Task: estimate the a mean-field microkinetic model on r²SCAN+rVV10//rev-vdW-DF2 (worse than guessing on published processes) result for Mo thermal ALD on Mo(110) with MoI4 as the precursor and Zn(C2H5)2 as the co-reactant (doses: 10 Pa for 2 s then 100 Pa for 10 s, with 5 s purges) (remark: this model missed its lab check; no growth of Mo, with solid C favoured; that may be false, as this functional puts deposition too far uphill).
Answer: net Mo growth per cycle (100 °C) 0.00 atoms/nm², net Mo growth per cycle (300 °C) 0.00 atoms/nm² and net Mo growth per cycle (400 °C) 0.00 atoms/nm²